Computed values

intermetallic ZrRh2Sn [Fm-3m], constrained to the ZrCo2Sn lattice; PBEsol; density of states within about 0.2 eV of the Fermi level 0.860 states/eV per atom; mean Fermi velocity 2.987 10⁵ m/s